OH-terminated amorphous SiO₂ (4.1 OH nm⁻²), reaction O-H* + MoCl5 → O-MoCl4* + HCl at a full inhibitor layer of benzoic acid (bound by PhCOOH + OH* → C7H5O2* + H2O; 3.4 per nm²), less one molecule per cell,, 1.45 nm² cell by HSE06-D3(BJ)//r2SCAN+rVV10 (remark: not checked against measurements; one patch of a glass that a learned potential made; the slab has a lower form) => transition-state energy relative to the separated reactants 0.36 eV, activation energy from the adsorbed state 1.78 eV, transition-state destabilization by the inhibitor (positive if raised), inhibited minus uninhibited surface at their respective best sites 0.87 eV, E(adsorbed products) − E(separated reactants) -0.03 eV, overall reaction energy, separated reactants to separated products -0.07 eV
OH-terminated amorphous HfO₂ (6.7 OH nm⁻²), reaction C6H4N3* + H2O → benzotriazole + OH* at a full inhibitor layer of benzotriazole (bound by benzotriazole + OH* → C6H4N3* + H2O; 4.2 per nm²), 1.19 nm² cell by ωB97M-V//r2SCAN+rVV10 (remark: r2SCAN+rVV10 missed its lab check on layers' densities and losses; one patch of a glass that a learned potential made) => activation energy from the adsorbed state 0.44 eV, transition-state energy relative to the separated reactants -0.63 eV, E(adsorbed products) − E(separated reactants) -0.74 eV, overall reaction energy, separated reactants to separated products 0.30 eV, product desorption energy 1.04 eV
TiN(111), with a full layer of O in the places of the next N, and H on one O in three, reaction Ru(C6H6)(chd) → Ru(C6H6)* + chd (Ru(C6H6)(chd) = (benzene)(1,3-cyclohexadiene)ruthenium), 0.93 nm² cell by RPBE//r2SCAN+rVV10 (remark: not checked against measurements) => overall reaction energy, separated reactants to separated products 1.99 eV
bare ruthenium(0001), reaction NiCp2 → C10H9Ni* + H* (by C-H scission; NiCp2 = bis(cyclopentadienyl)nickel) at a full inhibitor layer of (dimethylamino)trimethylsilane (bound by SiMe3(NMe2) → SiC5H14N* + ½ H2; 1.9 per nm²), 1.57 nm² cell, gas at 10 Pa by transition-state theory on rev-vdW-DF2//r2SCAN+rVV10 (remark: not checked against measurements; assumes that the H is carried off; from a constrained structure, not a true saddle; the inhibitors move aside, over an unknown barrier; the top may be a constrained point on the way into the layer; with estimated vibrations) => common logarithm of the net per-site reaction rate in s⁻¹ at 150 °C, competition from other reactions ignored -5.8, common logarithm of the net per-site reaction rate in s⁻¹ at 250 °C, competition from other reactions ignored -4.9, common logarithm of the net per-site reaction rate in s⁻¹ at 350 °C, competition from other reactions ignored -4.2
bare W(110), tetrakis(dimethylamido)hafnium adsorbed on a full inhibitor layer of 1-octanethiol (bound by OctSH → C8H17S* + ½ H2; 6.1 per nm²), 1.48 nm² cell, gas at 10 Pa by transition-state theory on rev-vdW-DF2//r2SCAN+rVV10 (remark: not checked against measurements; with estimated vibrations) => log₁₀ of the equilibrium fractional surface coverage of the undissociated molecule at 250 °C, reactions excluded -11.9